Simulation summary

- In_Si defect near the interface between amorphous SiO2 and the amorphous InGaZnO4 beneath it, z = 2.1 Å into a-SiO2 (z = 0 at interface 1), bonding neighbors: 4 O: TASK (remark: one site in one model; includes a wider rearrangement of the stack; involves a charge at which the stack's own anions bond to each other; not converged with the cell's size; its depth differs with its charge; the same calculation in HSE06 missed its lab check) transition level above valence band of amorphous InGaZnO4 (+1/-1) 0.25 eV